Calculated properties

- V12NiGa3 (Pmmm): r2SCAN volume per atom 13.3 Å^3/atom
- CdZrCl6 (No. 162): r2SCAN+rVV10 volume per atom 27.5 Å^3/atom